{"compound": "NiAs-type beryllium selenide", "method": "HSE", "heat of formation [eV per atom]": -0.39}
{"compound": "Cs2Mg3Te4", "space_group": "Ibam", "method": "r2SCAN+rVV10", "heat of formation [eV per atom]": -1.23}